| Crystal | Functional | Result |
|---|---|---|
| P-3m1 Ba5Nb4O15(0001) on P-3m1 SnS2(0001) | r2SCAN+rVV10 with HSE06 band edges | valence band offset ΔE_v (positive if lower in SnS2) 1.20 eV; conduction band offset ΔE_c (positive if lower in SnS2) 3.02 eV |
| calcium sulfide (100)/cadmium diphosphide (100) interface | r2SCAN+rVV10 with HSE06 band edges | valence band offset ΔE_v (positive if lower in CdP2) -1.03 eV; conduction band offset ΔE_c (positive if lower in CdP2) 0.250 eV |
| argon(110)/scandium tantalate (110) interface | r2SCAN+rVV10 with HSE06 band edges | valence band offset ΔE_v (positive if lower in ScTaO4) -2.95 eV; conduction band offset ΔE_c (positive if lower in ScTaO4) 1.67 eV |
| Fm-3m NaCl(100) on P42/mmc PtS(101) | r2SCAN+rVV10 with HSE06 band edges | valence band offset ΔE_v (positive if lower in PtS) -3.34 eV; conduction band offset ΔE_c (positive if lower in PtS) 1.78 eV |
| strontium oxide (100)/indium oxide (100) interface | r2SCAN+rVV10 with HSE06 band edges | valence band offset ΔE_v (positive if lower in In2O3) 1.38 eV; conduction band offset ΔE_c (positive if lower in In2O3) 3.55 eV |
| aluminum nitride (0001)A/boron subarsenide (0001) interface | r2SCAN+rVV10 with HSE06 band edges | valence band offset ΔE_v (positive if lower in B6As) -0.684 eV; conduction band offset ΔE_c (positive if lower in B6As) 1.57 eV |
| hafnium disulfide (0001)/hexagonal silicon nitride (0001) interface | r2SCAN+rVV10 with HSE06 band edges | valence band offset ΔE_v (positive if lower in Si3N4) -0.578 eV; conduction band offset ΔE_c (positive if lower in Si3N4) -4.52 eV |
| lithium bromide (100)/antimony trisulfide (100) interface | r2SCAN+rVV10 with HSE06 band edges | valence band offset ΔE_v (positive if lower in Sb2S3) -1.13 eV; conduction band offset ΔE_c (positive if lower in Sb2S3) 3.22 eV |